DFT results

formula, system, method, "d(Ge-Sn) of the new bond, product [Å]", "d(H-Ge) of the new bond, product [Å]"
"bare germanium (001) wafer surface, 2×1 reconstructed", "reaction Ge2H6(g) → Ge2H5* + H* (dissociative adsorption; Ge2H5 goes to the Sn atom and H to the Ge atom) at neighbouring atoms of two dimers in one row (bare Ge and bare Sn), 2.56 nm² surface cell", r2SCAN+rVV10, 2.61, 1.55